First-principles data

Calculations on TlZnCl<sub>3</sub> (Cc) with RS-DDH yield a calculated widest band gap in the vicinity of the Fermi level of 6.731 eV and a calculated highest occupied to lowest unoccupied eigenvalue gap of 6.731 eV.
With HSE, we obtain for a neutral missing magnesium atom (site 1 of 2) in MgZnSiO<sub>4</sub> (C2/m) (periodic cell with 28 atoms) a calculated widest band gap in the vicinity of the Fermi level of 4.340 eV, a calculated highest occupied to lowest unoccupied eigenvalue gap of 0.216 eV, a net magnetic moment of the simulation cell (spin only) of 2 Bohr magnetons and a largest atomic spin magnetic moment of 0.309 Bohr magnetons.
With HSE, we obtain for a Se-on-P substitution (Se_P) (next to 4 Al) in InGaAl₂P₄ (P222₁) (1 in every 16 substituted) a calculated widest band gap in the vicinity of the Fermi level of 1.895 eV and a calculated highest occupied to lowest unoccupied eigenvalue gap of 0.000 eV.
With r²SCAN, we obtain for a bismuth dopant on a tellurium site (site 3 of 5) in Ga<sub>7</sub>Te<sub>10</sub> (R32) (on 1 of 20 sublattice sites) a calculated widest band gap in the vicinity of the Fermi level of 1.224 eV and a calculated highest occupied to lowest unoccupied eigenvalue gap of 0.000 eV.
Calculations on a neutral missing oxygen atom (site 2 of 2) in Ca<sub>5</sub>VO<sub>6</sub> (C2/m) (periodic cell with 36 atoms) with HISS (remark: not the ground state) yield a calculated widest band gap in the vicinity of the Fermi level of 2.018 eV, a calculated highest occupied to lowest unoccupied eigenvalue gap of 2.018 eV, a net magnetic moment of the simulation cell (spin only) of 9 Bohr magnetons and a largest atomic spin magnetic moment of 2.550 Bohr magnetons.
Calculations on ordered ZnS<sub>0.25</sub>Se<sub>0.75</sub> (P-43m) with HSE yield a calculated widest band gap in the vicinity of the Fermi level of 2.597 eV and a calculated highest occupied to lowest unoccupied eigenvalue gap of 2.597 eV.
With HISS, we obtain for a neutral missing calcium atom (site 2 of 3) in Ca<sub>5</sub>As<sub>4</sub>P<sub>4</sub> (C2/m) (periodic cell with 26 atoms) a calculated widest band gap in the vicinity of the Fermi level of 0.955 eV, a net magnetic moment of the simulation cell (spin only) of 2 Bohr magnetons and a largest atomic spin magnetic moment of 0.260 Bohr magnetons.
With HSE, we obtain for Hg3ZrSe2Br6 (P21/c) a calculated widest band gap in the vicinity of the Fermi level of 3.082 eV and a calculated highest occupied to lowest unoccupied eigenvalue gap of 3.082 eV.
Calculations on ordered Ga<sub>0.25</sub>Al<sub>0.75</sub>Sb (I-42m) with GGA-PBEsol yield a calculated widest band gap in the vicinity of the Fermi level of 0.777 eV and a calculated highest occupied to lowest unoccupied eigenvalue gap of 0.777 eV.
With B3PW91, we obtain for a phosphorus dopant on a selenium site in KCuSe (P6<sub>3</sub>/mmc) (on 1 of 8 sublattice sites) (remark: doubtful) a calculated widest band gap in the vicinity of the Fermi level of 1.319 eV.
With GGA-PBEsol, we obtain for Cu<sub>2</sub>CdSiS<sub>2</sub>Se<sub>2</sub> (C2) a calculated widest band gap in the vicinity of the Fermi level of 0.673 eV and a calculated highest occupied to lowest unoccupied eigenvalue gap of 0.673 eV.
Calculations on a neutral phosphorus-on-iodine antisite defect in Ba<sub>2</sub>PI (R-3m) (periodic cell with 28 atoms) with HSE yield a calculated widest band gap in the vicinity of the Fermi level of 1.448 eV, a net magnetic moment of the simulation cell (spin only) of 2 Bohr magnetons and a largest atomic spin magnetic moment of 0.516 Bohr magnetons.